Calculated properties

amorphous Ga-Zn-O with Ga:Zn = 5:1, O atom (bonded to 1 Ga and 3 Zn at 1.84 to 2.16 Å), defect-free, melt-quenched sample 6 | HSE06 on r2SCAN geometries (remark: such values missed their lab check; a learned potential made the glass) | ¹⁷O quadrupolar coupling constant C_Q: -2.75 MHz